The etch step (*Ge)GeHCl2 + H2O(g) → *GeH + GeHCl2(OH)(g) (H2O breaking the last Ge-Ge back bond) on (111)-oriented germanium in which every top surface atom carries one H atom (1.25 nm² surface cell) was studied in transition-state theory on rev-vdW-DF2//r2SCAN+rVV10 (remark: r2SCAN+rVV10 missed its lab check on barriers), where its common logarithm of the rate in s⁻¹ per empty site for crossing the barrier from the gas at 1 Torr and 25 °C equals -23.4, its common logarithm of the rate in s⁻¹ per empty site for crossing the barrier from the gas at 1 Torr and 250 °C equals -12.5, its common logarithm of the rate in s⁻¹ per empty site for crossing the barrier from the gas at 1 Torr and 600 °C equals -6.6, its common logarithm of the rate coefficient in s⁻¹ for crossing the barrier from the adsorbed state at 25 °C equals -18.1 and its common logarithm of the rate coefficient in s⁻¹ for crossing the barrier from the adsorbed state at 250 °C equals -5.9.
Within transition-state theory on rev-vdW-DF2//r2SCAN+rVV10, the reaction O-SiH2Me* + H2O → O-SiHMe(OH)* + H2 (co-reactant's ligand exchange; following O-H* + SiH3Me → O-SiH2Me* + H2; the grafted Si is bonded to one O of the surface) on amorphous SiO<sub>2</sub> with 4.1 × 10¹⁴ OH groups/cm² (1.45 nm² supercell) (remark: r2SCAN+rVV10 missed its lab check on barriers; one patch of a glass that a learned potential made) is found to have a log_10 r for barrier crossing from the gas phase (r in s⁻¹ per unoccupied site, p = 1 Torr, T = 100 °C) of -6.9, a log_10 r for barrier crossing from the gas phase (r in s⁻¹ per unoccupied site, p = 1 Torr, T = 200 °C) of -5.4, a log_10 r for barrier crossing from the gas phase (r in s⁻¹ per unoccupied site, p = 1 Torr, T = 300 °C) of -4.4, a log_10 r for barrier crossing from the gas phase (r in s⁻¹ per unoccupied site, p = 1 Torr, T = 400 °C) of -3.7, a common logarithm of the rate coefficient in s⁻¹ for reaction from the adsorbed state at T = 100 °C of -4.1 and a common logarithm of the rate coefficient in s⁻¹ for reaction from the adsorbed state at T = 200 °C of -1.0.